First-principles data

r²SCAN + Landauer transport predicts that O at the Σ3 (112)[11̄0] coherent twin boundary in bcc Mo (interstitial, 2.74 solute atoms per nm²) (remark: this method missed its lab check on pure metals' clean boundaries; may not be converged) has an added area-specific resistance vs. the undoped boundary of 0.19 fΩ m², an areal resistance of 0.850 fΩ m², an electron reflection coefficient R (mean) of 50.5 % and a Landauer–Büttiker conductance per unit area of 0.5941 ×10¹⁵ S/m².
PBEsol + Landauer transport predicts that Cl at the Σ3 (112) symmetric tilt boundary with a [11̄0] tilt axis in fcc rhodium (substituting for Rh, 5.65 solute atoms per nm²) (remark: the same calculation in r2SCAN missed its lab check on pure metals' clean boundaries; may not be converged) has an added area-specific resistance vs. the undoped boundary of 0.207 fΩ m², an areal resistance of 0.593 fΩ m², an electron reflection coefficient R (mean) of 57.7 % and a Landauer–Büttiker conductance per unit area of 0.9725 ×10¹⁵ S/m².